First-principles data

LaRu2RhB2 (Cmmm) by r²SCAN (remark: metallic, and in good metals electrons carry most of the heat) -> κ_el at 300 K from the Wiedemann–Franz relation 26 W/mK, ratio of bulk modulus to shear modulus 2.01, v_l 6.18 km s⁻¹, speed of sound (transverse waves) 3.38 km s⁻¹, average acoustic velocity 3.77 km s⁻¹, θ_D 470 K, minimum lattice thermal conductivity 1.3 W/mK
SrPdIn2Sn (I4mm), Sn-119 Moessbauer spectrometry by r²SCAN -> Sn Mössbauer shift δ (w.r.t. CaSnO3 or SnO2) 2.04 mm/s, quadrupole splitting ΔE_Q of Sn 0.29 mm/s, principal EFG component V_zz at the Sn site -3.48 ×10²¹ V/m², EFG asymmetry parameter η at the Sn site 0.00
InNpO4 (Cmmm) by r²SCAN+U -> absolute local spin moment on Np including SOC 1.67 Bohr magnetons
Pd3Pt2Au3 (Immm) by r²SCAN -> mean Bader charge on palladium atoms 0.11 e, mean Bader charge on platinum atoms -0.09 e, mean Bader charge on gold atoms -0.05 e
diindium pentatelluride(I) by r²SCAN+rVV10 shifted to the HSE06 gap -> calculated blueshift of the absorption onset from the bandgap 0.36 eV, direct absorption onset at α = 10 μm⁻¹ 1.89 eV, coefficient of direct absorption for 589 nm light 30 per μm, η_max of an ideal 0.5 μm thick solar cell (direct transitions only) 21.7 %
MnV5I12 (C2/m) by r²SCAN+U+rVV10 -> mean Bader charge on manganese atoms 1.21 e, mean Bader charge on vanadium atoms 1.22 e, mean Bader charge on iodine atoms -0.61 e
SeS (P212121) by r²SCAN+rVV10 -> average volume per atom 26 A^3/atom
Sn4Te2SeS (P2/m) by r²SCAN+rVV10 -> −ε_1/ε_2 at 633 nm 0.04, solar absorptance of an opaque sample 36 %, luminous transmittance of a 10 nm thick film 10 %, hyperbolic window width 0.00 eV, mean imaginary dielectric constant ε₂ due to interband transitions at wavelengths of 800 to 2500 nm 27